Within r2SCAN meta-GGA, Nb2Ru2CN [Imma] is found to have a mean nearest-neighbour (NN) distance of carbon for a coordination number of 6 of 2.153 Å.